First-principles data

PBEsol predicts that MgCdZn2Se3S in Cm, no. 8 has a theoretical bandgap energy of 1.3 eV.
PBEsol gives Pt replacing Ni (Pt_Ni) in CoNiCu4 in R-3m, no. 166 (1 in 4) a ΔE_sub of -0.4 eV.
LDA gives C substituting for N in willemite-II Si3N4 in I-43d (1 in 16) a total spin magnetic moment of the cell of 1 Bohr magnetons and a largest local spin magnetic moment μ_spin of 0.480 Bohr magnetons.
PBEsol gives rock-salt zinc oxide(001) in Fm-3m, no. 225 (10.7 Å film) a VBM depth below vacuum of 5.2 eV. In experiments on ZnO (P63mc), the ionisation energy is 7.82 eV (photothreshold).
PBEsol predicts that MnCrFe8B4Si2 in I4/m has a DOS within ~0.4 eV of EF of 0.942 states/eV per atom, a spin polarization near EF of -16.36 %, a largest local spin magnetic moment μ_spin of 1.813 Bohr magnetons and a ΔH_mix relative to MnFe4B2Si (I4/mcm) and CrFe4B2Si (I4/mcm) of 1.872 meV per atom.
WC gives GaInO3 in R-3, no. 148 (remark: doubtful: it includes the strain energy of another functional's geometry) a formation energy from the elements of -1.8 eV per atom.
HSE06@PBE gives Nb replacing W (Nb_W) in potassium tungstate (K2WO4) in P-1, no. 2 (1 in 4) a theoretical largest eigenvalue gap in the neighborhood of the Fermi level of 4.214 eV, a theoretical electronic gap between occupied and empty levels of 1.598 eV, a total spin magnetic moment of the cell of 0.999 Bohr magnetons and a largest local spin magnetic moment μ_spin of 0.374 Bohr magnetons.
revPBE gives In2Ga2As3N in Fmm2 (remark: doubtful: it includes the strain energy of another functional's geometry) a ΔH_mix relative to InGaAs2 (P-4m2) and InGaN2 (P-4m2) of 98.74 meV per atom.
PBEsol gives PtTe(10-11) in R-3m, no. 166 (10.1 Å film) an E_surf of 0.9 J m-2.
non-SCC DFTB (tight binding) predicts that the (100) face of stishovite (silica) (6.4 Å film) has an E_surf of 0.9 J m-2. Experiment gives SiO2 (amorphous) a mean surface energy of 0.259 J/m² (296 K, heat of solution).
MACE-MPA-0 (machine-learned potential) predicts that CsCl-type TiFe(110) (6.2 Å film) has an E_surf of 2.4 J m-2.
LDA gives the (101) face of argutite (germanium dioxide) (9.7 Å film) a CBM depth below vacuum of 6.1 eV.
PBEsol gives the (010) surface of KHS in P21/m (7.3 Å film) an E_surf of 0.2 J m-2.
PBEsol predicts that Hg3Sn in C2/m, no. 12 has a V/N of 24 Å3/atom.
PBEsol gives half-Heusler ScAuSn(110) (11.3 Å film) a theoretical bandgap energy of 0.0 eV.
SevenNet-0 (machine-learned potential) predicts that Ag replacing Au (Ag_Au) (next to 6 In and 3 La) in LaAuIn in P-62m, no. 189 (1 in 9) (remark: doubtful: it relaxed to a cell whose proportions differ from the given one's by over 8%) has a ΔE_sub of 0.8 eV.